Calculated properties

Task: estimate the DFT (PBEsol) result for the (11$\bar{2}$0) surface plane of PbSi$_{5}$ (space group P3m1, no. 156) (4.0 Å film).
Answer: electron work function 4.5 eV

Task: estimate the DFT (PBE) result for the (10$\bar{1}$0) surface plane of Fe2P-type Pd$_{2}$Ge (17.4 Å film).
Answer: electron work function 4.5 eV

Task: estimate the DFT (PBEsol) result for Cl substituting for C in a sheet of YCI (25% Cl) (remark: doubtful).
Answer: electron work function 4.6 eV

Task: estimate the DFT (PBEsol) result for the (100) surface plane of Ni$_{2}$GeSi (space group Pmn2$_{1}$, no. 31) (8.4 Å film).
Answer: electron work function 4.8 eV

Task: estimate the DFT (PBEsol) result for the (100) surface of Ca4P2O (space group I4/mmm) (6.7 Å film).
Answer: electron work function 3.2 eV

Q: What does PBEsol+D3(BJ) give for the (110) surface of rock-salt ZnO (space group Fm-3m) (10.6 Å film)?
A: The electron work function is 5.1 eV.
In the lab, ZnO (P63mc) shows a work function of 4.3 eV (approximate, electron transport layer).

Task: estimate the DFT (PBE) result for the (110) surface plane of ZrCu$_{2}$Cd (space group Fm$\bar{3}$m, no. 225) (6.8 Å film).
Answer: electron work function 4.1 eV

Task: estimate the PBE+D3(BJ) result for a 2D form of MgZnAsCl (space group P3m1, no. 156) (3 layers) (remark: doubtful).
Answer: electron work function 2.7 eV

Q: What does DFT (LDA) give for the (010) surface plane of Ca$_{2}$SnGe (space group Amm2, no. 38) (9.3 Å film)?
A: The electron work function is 3.6 eV.

Q: What does r²SCAN+D3(BJ)-ATM give for the (010) surface plane of InGaSb$_{2}$ (space group Cm, no. 8) (5.7 Å film)?
A: The electron work function is 4.4 eV.

Q: What does DFT (PBE) give for the (11$\bar{2}$0) surface plane of Pb$_{3}$C$_{2}$Ge (space group P3m1, no. 156) (6.0 Å film)?
A: The electron work function is 3.6 eV.

Q: What does DFT (r2SCAN) give for the (001) surface plane of lautite (CuAsS) (space group Pnma, no. 62) (8.0 Å film)?
A: The electron work function is 5.0 eV.